Q: What does r2SCAN meta-GGA give for orthorhombic CdHg2STe2 (C222)?
A: The volume is 28.7 Å3/atom.